Calculated properties

When one Ni atom on free-standing monolayer 1H-MoTe2 with one Mo vacancy is calculated with r²SCAN+rVV10 (remark: this method missed its lab check), the binding energy at the global-minimum site with respect to the free atom, positive if bound is 6.47 eV, the energy of the transition state for crossing the sheet, with the free atom as zero is -6.25 eV, the energy of the Ni atom at its global minimum site, bulk Ni as reference is -1.62 eV and the energy of the penetration transition state referenced to bulk Ni is -1.41 eV. When the reaction N(surface) + 3 HF(g) → 3 F(surface) + NH3(g) on rearranged form of amorphous Si3N4 with F and NH, after replacing 1.7 N per nm² by 3 F each (surface unit cell of 1.16 nm²) is calculated with rev-vdW-DF2//r²SCAN+rVV10 (remark: not checked against measurements; a rebuilt layer, which a real surface needn't reach; its edge-sharing tetrahedra may be unusually reactive; one patch of a glass that a learned potential made), the average reaction energy from zero to this coverage is -3.97 eV and the mean reaction energy between 0.9 nm⁻² and this coverage is -3.64 eV. When one HCl molecule in porous organosilicate glass (SiCOH) with two methyl groups to three Si (modelled as Si27C18O45H54) is calculated with r²SCAN on r²SCAN+rVV10 geometries (remark: not checked against measurements; the glass is a bond-switching model), the solution energy E_sol at the lowest-energy site (gas-phase reference, negative = bound, median over 5 simulation cells) is -0.27 eV. When the reaction [C2H3O2]* + HfCl4 → Cl* + [C2H3O2]HfCl3* at a full inhibitor layer of acetic acid (bound by AcOH + OH* → C2H3O2* + H2O; 5.7 per nm²) on wurtzite CoO(0001) with 5.7 bridging OH per nm² (a model of native cobalt oxide) (1.40 nm² surface unit cell) is calculated with r²SCAN+rVV10 (remark: not checked against measurements; a higher saddle may lie on the way; an unconfirmed saddle), the TS energy relative to separated reactants is -0.40 eV and the ETS − EIS, with the adsorbed state as initial state (IS) is 0.13 eV. When the reaction B(CH3)3(g) → B(CH3)2* + CH3* (dissociative adsorption) at two neighbouring atoms of a step's edge (bare Si and bare Si) on otherwise H-covered 4H-SiC(000-1) with bilayer steps (2.62 nm² cell) is calculated with RPBE//r²SCAN+rVV10 (remark: not checked against measurements; a structure isn't fully relaxed; its electronic state is in doubt), the E_ads of the unreacted molecule (negative = bound) is -0.05 eV and the energy of the product relative to the separated reactants is -1.25 eV. When an O atom (neighbours Ga at 1.91 Å (which has 4 O), In at 2.16 Å (5 O), In at 2.18 Å (6 O), In at 2.33 Å (6 O); 2.5 Å from the defect) at an O vacancy (charge 0; the missing O was bonded to 3 In and 1 Ga; nearest metals In at 2.1 Å, In at 2.1 Å, Ga at 2.2 Å, In at 2.4 Å and In at 2.6 Å) in amorphous InGaZnO_x (In/Ga/Zn molar ratio 3/1/1) is calculated with r²SCAN with half a core hole (remark: such values missed their lab check; a learned potential made the glass; it may ionize in a larger cell), the chemical shift of the O K absorption edge onset vs. the same atom with the defect absent is -0.82 eV and the O K-edge absorption centroid shift relative to the same atom without the defect is -0.22 eV. We ran transition-state theory on optB88-vdW//r²SCAN+rVV10 on the reaction HfCp2Me2 → C12H15Hf* + H* (by C-H scission; HfCp2Me2 = bis(cyclopentadienyl)dimethylhafnium) on clean (110) surface of tungsten (at a gas pressure of 10 Pa, in a 1.13 nm² simulation cell) (remark: r2SCAN+rVV10 missed its lab check on sticking probabilities; a higher saddle may lie on the way; a lower path may exist; with estimated vibrations) and found that its log10 of the reaction probability per surface collision at 250 °C is 0.0. We ran HSE06 ΔSCF on r²SCAN geometries on a fluorine-for-oxygen substitution (F_O) in rhombohedral LaAlO3 (No. 167) (charge +1, atom: O with 2 Al at 1.82 to 1.89 Å and 4 La at 2.53 to 2.88 Å, 3.8 Å from the defect) (remark: such values missed their lab check) and found that its ΔEB(O 1s) relative to the perfect crystal is 0.35 eV. We ran LAK + Boltzmann transport with a constant mean free path on orthorhombic silver antimonide (Ag3Sb) (No. 59) (at the r2SCAN equilibrium geometry, lattice constants ordered a < c < b) (remark: the same calculation in r2SCAN missed its lab check; a component's sign depends on the scattering that is assumed) and found that its initial slope dρ_H/dB of the ordinary Hall resistivity for B ∥ a at 295 K (negative if electron-like) is -33.3 ×10⁻¹⁰ m³/C, its ordinary Hall coefficient for B ∥ b and ωcτ ≪ 1 at 295 K (RH < 0 for electrons) is 22.3 ×10⁻¹⁰ m³/C, its ordinary part of the weak-field Hall coefficient at 295 K for H//c (RH < 0 if electron-like) is 7.47 ×10⁻¹⁰ m³/C and its directional mean of the ordinary Hall coefficient for ωcτ ≪ 1 at 295 K (RH < 0 for electrons) is -1.18 ×10⁻¹⁰ m³/C. We ran r²SCAN+rVV10 on polar orthorhombic HfO2 (space group Pca2_1) with compensating V_O on 3.12% of O sites and Al on 12.5% of cation sites, the dopants filling adjacent cation planes normal to the b axis in turn (polarization flipped uniformly in a stress-free Hf28Al4O62 cell, Pbcm route with oxygen moving to the other side of the cation planes) and found that its VTS per cation is 31.72 Å^3 and its theoretical energy gap (at the transition state) is 4.42 eV. When hydrogen on oxygen's site in a stack of monoclinic HfO2(010) sandwiched between Pt(111) electrodes (d = 1.7 Å from the electrode's outermost plane, interface 1, 2 Hf + 1 Pt coordination, 9.4×10¹³ cm^-2) is calculated with DFT-r2SCAN (remark: one site in one model; only its sign was checked against measurements), the ΔSBH for electrons (positive = increase in effective work function) is -0.27 eV. When CN/γ-TiAl(110) (Al-terminated) (1.37 nm² surface supercell) is calculated with r²SCAN+rVV10//rev-vdW-DF2 (remark: not checked against measurements; the surface itself rearranges; lies above a mixture of thinner and denser layers in rev-vdW-DF2; the slab's lower magnetic state isn't used), the average formation energy per adsorbate at a coverage of 5.8 nm⁻², relative to gas-phase CH4, NH3 and H2 is 1.66 eV and the average formation energy per adsorbate at a coverage of 7.3 nm⁻², relative to gas-phase CH4, NH3 and H2 is 1.65 eV.